| Crystal | Space group | System | Functional | Result | experiment |
|---|---|---|---|---|---|
| CdNi2Si | P63/mmc, No. 194 | - | SevenNet-l3i5 (machine-learned potential) | lowest zone-center optical phonon frequency (negative if imaginary) 82.88 cm⁻¹ | - |
| NbMoS4 | R3m, No. 160 | uniaxially strained by +1.6% along [1-100], zero transverse strain | PBE+D3(BJ) | electronic density of states near the Fermi level (within about 0.2 eV) 0.423 states/eV per atom; strain energy per atom 2.473 meV/atom; uniaxial tensile stress (negative in compression) 3.176 GPa | - |
| fluorite-type lutetium dihydride | Fm-3m, No. 225 | - | PET-OMat-S (machine-learned potential) | lowest zone-center optical phonon frequency (negative if imaginary) 978.3 cm⁻¹ | - |
| hexagonal cadmium sulfide | - | - | PW91 | calculated energy gap 1.07 eV | band gap = 2.53 eV (298 K) |
| GaAlWO6 | P-421m, No. 113 | biaxially strained by +0.5% in the (001) plane | GGA-PBE | strain component in the direction normal to (001) -0.295 % | - |
| EuPb3 | P4/mmm | +1.8% shear strain between [110] and [001] | GGA-PBEsol | average distance from each atom to its closest neighbor 3.402 Å; minimum first-shell distance around Eu 3.402 Å; longest center-to-vertex distance in the Eu coordination polyhedron 3.446 Å | - |
| VWO5 | I4mm, No. 107 | pressure: 7.5 GPa | GGA-PBEsol | mean atomic volume 15.6 Å^3/atom | - |
| La6CdInC2 | P4/mmm, No. 123 | biaxially strained by +1.6% in the (110) plane | MACE-MPA-0 (machine-learned potential) | mean atomic volume 28.3 Å^3/atom | - |